1. VNb$_2$TaO$_8$ (space group P2/m): r²SCAN average DOS within approximately ±0.4 eV of the Fermi level 0.353 states/eV per atom, spin polarisation near the Fermi level 34.66 %, highest spin moment of any atom 2.054 μ_B
2. Zr$_2$Pd$_5$Zn$_5$ (space group Cm), -0.8% biaxial strain parallel to (001): PBE average DOS within approximately ±0.4 eV of the Fermi level 0.516 states/eV per atom, ΔE vs. the undeformed cell 1.226 meV per atom, mean biaxial stress (tension positive) -1.595 GPa
3. cubic dititanium carbide: PBEsol average DOS within approximately ±0.4 eV of the Fermi level 0.523 states/eV per atom
4. Ga$_5$BN$_4$P$_2$ (space group P3m1): optB88-vdW average DOS within approximately ±0.4 eV of the Fermi level 0.051 states/eV per atom
5. Nb$_2$TiWO$_8$ (space group Cm), -1.5% axial strain in the [001] direction: PBE average DOS within approximately ±0.4 eV of the Fermi level 0.320 states/eV per atom
6. TiMn2 (space group P63/mmc), -2.25% biaxial strain in the (0001) plane, other dimensions held: rSCAN average DOS within approximately ±0.4 eV of the Fermi level 1.149 states/eV per atom
7. Hf2Ni3Si4 (space group Cmce), +3% biaxial strain in the (001) plane: PW91 average DOS within approximately ±0.4 eV of the Fermi level 0.433 states/eV per atom
8. Ba3SrZr2Nb2O12 (space group I4mm), +1% uniaxial strain along [001], other dimensions held: PBEsol average DOS within approximately ±0.4 eV of the Fermi level 0.201 states/eV per atom, ΔE vs. the undeformed cell 1.418 meV per atom, uniaxial stress (+ tensile, − compressive) 3.194 GPa
9. Ti$_3$Nb$_5$C$_4$ (space group P3m1): PBE average DOS within approximately ±0.4 eV of the Fermi level 0.678 states/eV per atom
10. ordered CdSn$_{0.5}$Ge$_{0.5}$As$_2$ (space group P1): LAK average DOS within approximately ±0.4 eV of the Fermi level 0.116 states/eV per atom
11. HfZr$_2$SnSe$_8$ (space group Cm): PBE+D3(BJ) average DOS within approximately ±0.4 eV of the Fermi level 0.166 states/eV per atom
12. Nb3MoS8 (space group Pmm2), -1% uniaxial strain along [001]: rev-vdW-DF2 (remark: doubtful) average DOS within approximately ±0.4 eV of the Fermi level 0.577 states/eV per atom